Computed values

Within r²SCAN, the (10-11) surface of Ca2MgO3 in P-3m1 (ending in half a plane of O over Ca, O and Mg) is found to have an outer atoms move out from slab middle (O) of 0.12 Å.
Aluminum incorporated on the zinc sublattice (Al(Zn)) in orthorhombic ZnGaON in No. 29 (reservoirs: phases into which the host would decompose) was studied in r2SCAN with HSE06 band edges, where its formation energy with Fermi level at valence band top (charge +1) equals -1.38 eV and its formation energy with Fermi level at valence band top (charge 0) equals 1.27 eV.